DFT results

Calculations on a shorted capacitor of wurtzite GaN (0001) between O-ended RuO2(101) electrodes (8 cation planes thick, rutile RuO2 strained to fit the film, single domain, at the interface that the polarization points away from) with r2SCAN+rVV10 (remark: not checked against measurements; the electrode is strained by up to 5.2%; an electrode reconstructed; an interface reacted) yield an areal density of N-N bonds of 1.4 per nm², a shortest length of N-N bonds of 1.38 Å and a mean length of N-N bonds of 1.38 Å.